DFT results

GGA-PBEsol predicts that the (010) Ga$_2$IrZr surface [Cmcm] (film 9.7 angstroms in thickness) has a calculated band gap of 0.0 eV.
HSE gives GaIr$_5$MoRh [Pmmm] a calculated band gap of 0.0 eV.